{"compound": "ZrGeSi2O8", "space_group": "Pm", "method": "DFT (PBE)", "calculated band gap [eV]": 1.6}
{"compound": "AsBi3", "space_group": "Cm", "method": "rVV10", "calculated band gap [eV]": 0.0}